First-principles data

[r²SCAN] NaCuTe in P4/nmm, no. 129: net moment = 0.00 μB per atom
[r2SCAN+rVV10] Ta6Mo in C2/m, no. 12, (2 0 1) surface: surface energy = 3.12 J/m²
[r²SCAN] Ce5Ge3C in P6_3/mcm, no. 193: net moment = 0.45 μB per atom
[RPBE] Hf3BeN in Cmcm, no. 63, (1 3 0) surface: adsorption energy of H by RPBE = -1.059 eV
[HSE06 (on a learned potential's structures, which DFT didn't relax again where its forces were small, with any size correction from that potential's own relaxations, and in HSE06's lattice)] ZnNiO2 in R-3m, no. 166 (remark: here with no correction for the supercell's size): migration barrier for O by vacancies along the easiest path, by HSE06 = 1.66 eV
[r2SCAN+rVV10] CsNaSn in P-3m1, no. 164, (0001) surface: surface energy = 0.07 J/m²
[r²SCAN] Cu3WO6 in Pa-3, no. 205: bulk modulus = 131 GPa
[r2SCAN+rVV10] calcite-type InBO3: net moment = 0.00 μB per atom